Computed values

Within PBEsol, I substituting for Te in MgPd5Te (space group P4/mmm) (1 in 4) is found to have a ΔE_sub of 1.2 eV.